mBEEF run on (1 1 0)-oriented Pb₃Se₂Te surface [P2/m], t_film = 3.8 Å (remark: doubtful: it includes the strain energy of another functional's geometry) finished: surface energy = 0.38 J/m2
DFT (PBEsol) run on SiC [C2], Ge substituting for Si (site 2 of 3), 1 in 15 (remark: doubtful: the cells may differ in a second way, such as a distortion that only some of them made, so their differences needn't come from the stated change) finished: substitution energy = 0.82 eV
r2SCAN meta-GGA run on paramontroseite VO2 [Pnma], Fe substituting for V, 1 in 8 finished: density of states within about 0.4 eV of the Fermi level = 0.462 states/eV per atom, spin polarisation near the Fermi level = 45.75 %, net spin moment of the cell = 10.96 μB, largest spin moment on one atom = 3.928 μB
TASK run on TaTi2SiC4 [P3m1] finished: density of states within about 0.4 eV of the Fermi level = 0.209 states/eV per atom
r2SCAN meta-GGA run on weissbergite (TlSbS2) [P-1], As substituting for S (site 4 of 4), 1 in 16 finished: net spin moment of the cell = 0.999 μB, largest spin moment on one atom = 0.211 μB
HSE06 hybrid DFT run on (0 1 0)-oriented Cd₂Rb₂OSe₂ surface [C2/m], t_film = 10.6 Å finished: electron affinity = 2.71 eV
MACE-MPA-0 (machine-learned potential) run on SnGe₁₁ [R3], point defect As_Ge (site 2 of 7), on 1 of 44 sublattice sites finished: substitution energy = 0.06 eV
DFT-LDA run on IrTiLiSi [F4̄3m], point defect Ca_Li, on 1 of 16 sublattice sites finished: computed widest gap near the Fermi level = 0.944 eV, computed gap between filled and empty levels = 0.000 eV